Simulation summary

ReO3-type aluminium trifluoride, -2% biaxial strain in the (001) plane
functional: r2SCAN+D3(BJ)
strain energy per atom: 12.68 meV per atom
mean in-plane stress σ_∥ (positive = tensile): -7.599 GPa

HgZnSeTe (R3m), +2% uniaxial strain along [11-20], other dimensions held
functional: PBE
strain energy per atom: 2.499 meV per atom
tension-positive uniaxial stress: 1.325 GPa

pyrochlore cadmium osmate, -3% uniaxial strain along [111], other dimensions held
functional: PET-OMAD-S (machine-learned potential)
strain energy per atom: 10.67 meV per atom
tension-positive uniaxial stress: -9.519 GPa

ordered K0.5Na0.5NbO3 (R3m), +2.4% shear strain between [0001] and [1-100]
functional: PBE
strain energy per atom: 0.364 meV per atom
shear stress: 0.455 GPa

As2 In3 Sb1 (P3m1), +1.2% shear strain between [1-100] and [0001]
functional: PET-OMat-S (machine-learned potential)
strain energy per atom: 0.279 meV per atom
shear stress: 0.225 GPa

Al8 Rb1 Y1 (C2/m), +0.5% biaxial strain in the (010) plane
functional: LDA
strain energy per atom: 0.399 meV per atom
mean in-plane stress σ_∥ (positive = tensile): 0.591 GPa

BaTiO3 (Amm2), -1.6% biaxial strain in the (001) plane
functional: PBEsol
strain energy per atom: 7.927 meV per atom
mean in-plane stress σ_∥ (positive = tensile): -6.135 GPa

cubic strontium tin oxide (Pm-3m), +2% uniaxial strain along [001], other dimensions held
functional: PBE
strain energy per atom: 4.115 meV per atom
tension-positive uniaxial stress: 4.946 GPa